palladium cluster containing 6 atoms, supported on platinum(111), lowest heaped or upright form by r²SCAN+rVV10 (remark: the program warned about an electronic state) => shortest Pd-Pd distance in the cluster 2.55 angstrom, d_min(Pt_surf) 2.56 angstrom, Bader charge transfer from the cluster to the support (positive when the cluster loses electrons) 0.34 e, μ_spin(cluster), Hirshfeld 0.0 μB, energy to detach the cluster from the support with its shape held frozen (positive if bound) 12.16 eV
a 3-atom Pd cluster on W(110), with half a layer of O in threefold hollows (2×1), lowest flat-lying form by r²SCAN+rVV10 => shortest Pd-Pd distance in the cluster 2.78 angstrom, d_min(W_surf) 2.59 angstrom, Bader charge transfer from the cluster to the support (positive when the cluster loses electrons) -0.90 e, μ_spin(cluster), Hirshfeld 0.0 μB, energy to detach the cluster from the support with its shape held frozen (positive if bound) 10.75 eV
adsorbed Pd3 cluster on otherwise adsorbate-free wurtzite ZnO(10-10), lowest flat-lying form by r²SCAN+rVV10 => shortest Pd-Pd distance in the cluster 2.57 angstrom, d_min(O_surf) 2.12 angstrom, Bader charge transfer from the cluster to the support (positive when the cluster loses electrons) 0.18 e, μ_spin(cluster), Hirshfeld 1.8 μB, energy to detach the cluster from the support with its shape held frozen (positive if bound) 4.55 eV
Pd6 on S-deficient monolayer MoS2 (freestanding, one S vacancy per 16 top S sites), lowest flat-lying form by r²SCAN+rVV10 (remark: the flat form isn't level) => shortest Pd-Pd distance in the cluster 2.67 angstrom, d_min(S_surf) 2.23 angstrom, Bader charge transfer from the cluster to the support (positive when the cluster loses electrons) 0.29 e, μ_spin(cluster), Hirshfeld 0.0 μB, energy to detach the cluster from the support with its shape held frozen (positive if bound) 9.65 eV
Pd_3 on the (101) surface of α-cristobalite SiO2 bearing 4.9 F atoms per nm², lowest heaped or upright form by r²SCAN+rVV10 => shortest Pd-Pd distance in the cluster 2.44 angstrom, d_min(O_surf) 2.35 angstrom, Bader charge transfer from the cluster to the support (positive when the cluster loses electrons) 0.06 e, μ_spin(cluster), Hirshfeld 2.1 μB, energy to detach the cluster from the support with its shape held frozen (positive if bound) 0.91 eV
Pd_6 cluster on the clean RuAl(110) surface, lowest heaped or upright form by PBEsol => shortest Pd-Pd distance in the cluster 2.64 angstrom, d_min(Al_surf) 2.40 angstrom, Bader charge transfer from the cluster to the support (positive when the cluster loses electrons) -2.34 e, μ_spin(cluster), Hirshfeld 0.0 μB, energy to detach the cluster from the support with its shape held frozen (positive if bound) 14.18 eV
Pd_6 cluster on the clean TaC(100) surface, lowest heaped or upright form by r²SCAN+rVV10 => shortest Pd-Pd distance in the cluster 2.65 angstrom, d_min(C_surf) 2.01 angstrom, Bader charge transfer from the cluster to the support (positive when the cluster loses electrons) -1.35 e, μ_spin(cluster), Hirshfeld 0.0 μB, energy to detach the cluster from the support with its shape held frozen (positive if bound) 14.37 eV